With r2SCAN+rVV10, we obtain for a shorted capacitor of polar (Pca21) HfO2 (001) between W(110) electrodes (6 cation planes thick, bcc W strained to fit the film, abrupt single-domain model, polarization counted from cubic fluorite, at the interface that the polarization points toward) (remark: not checked against measurements) a number of contacts per unit area between film O and electrode W atoms of 8.9 per nm², a d_min(O_film–W_electrode) of 2.02 Å, a mean separation of film O and electrode W atoms in contact across the interface of 2.11 Å, a number of contacts per unit area between film Hf and electrode W atoms of 30.6 per nm², a d_min(Hf_film–W_electrode) of 2.81 Å and a mean separation of film Hf and electrode W atoms in contact across the interface of 3.27 Å.
With r2SCAN+rVV10, we obtain for a shorted capacitor of polar (Pca21) Hf0.5Zr0.5O2 (001) between W(110) electrodes (8 cation planes thick, ordered alloy, bcc W strained to fit the film, abrupt single-domain model, polarization counted from cubic fluorite, with Y in place of all the outermost cations and 1/2 O removed for each outermost cation at its top interface, polarized away from the top interface, at the interface that the polarization points toward) (remark: not checked against measurements) a number of contacts per unit area between film O and electrode W atoms of 8.8 per nm², a d_min(O_film–W_electrode) of 2.01 Å, a mean separation of film O and electrode W atoms in contact across the interface of 2.08 Å, a number of contacts per unit area between film Zr and electrode W atoms of 15.1 per nm², a d_min(Zr_film–W_electrode) of 2.85 Å and a mean separation of film Zr and electrode W atoms in contact across the interface of 3.28 Å.
Calculations on a shorted capacitor of polar (Pca21) Hf0.5Zr0.5O2 (001) between N-ended WN(0001) electrodes (8 cation planes thick, ordered alloy, NiAs-type WN strained to fit the film, abrupt single-domain model, polarization counted from cubic fluorite, at the interface that the polarization points toward) with r2SCAN+rVV10 (remark: not checked against measurements; the electrode is strained by up to 7.2%; the relaxation didn't fully converge; an electrode reconstructed; the film reconstructed here) yield a number of contacts per unit area between film O and electrode W atoms of 3.8 per nm², a d_min(O_film–W_electrode) of 1.97 Å, a mean separation of film O and electrode W atoms in contact across the interface of 1.97 Å, a number of contacts per unit area between film Hf and electrode N atoms of 3.8 per nm², a d_min(Hf_film–N_electrode) of 2.18 Å and a mean separation of film Hf and electrode N atoms in contact across the interface of 2.18 Å.
Calculations on an MFM capacitor at V = 0 (film: Pca21 ZrO2 (001), both electrodes: WN (0001) with W termination) (8 cation planes thick, NiAs-type WN strained to fit the film, abrupt single-domain model, polarization counted from cubic fluorite, at the interface that the polarization points away from) with r2SCAN+rVV10 (remark: not checked against measurements; the electrode is strained by up to 6.8%; the film reconstructed here) yield a number of contacts per unit area between film O and electrode W atoms of 15.0 per nm², a d_min(O_film–W_electrode) of 2.10 Å, a mean separation of film O and electrode W atoms in contact across the interface of 2.14 Å, a number of contacts per unit area between film Zr and electrode W atoms of 30.0 per nm², a d_min(Zr_film–W_electrode) of 3.16 Å and a mean separation of film Zr and electrode W atoms in contact across the interface of 3.51 Å.
With r2SCAN+rVV10, we obtain for a shorted capacitor of polar (Pca21) ZrO2 (111) between W(111) electrodes (6 cation planes thick, bcc W strained to fit the film, abrupt single-domain model, polarization counted from cubic fluorite, at the interface that the polarization points away from) (remark: not checked against measurements; the electrode is strained by up to 7.2%) a number of contacts per unit area between film O and electrode W atoms of 13.1 per nm², a d_min(O_film–W_electrode) of 1.95 Å, a mean separation of film O and electrode W atoms in contact across the interface of 2.18 Å, a number of contacts per unit area between film Zr and electrode W atoms of 24.1 per nm², a d_min(Zr_film–W_electrode) of 2.87 Å and a mean separation of film Zr and electrode W atoms in contact across the interface of 3.47 Å.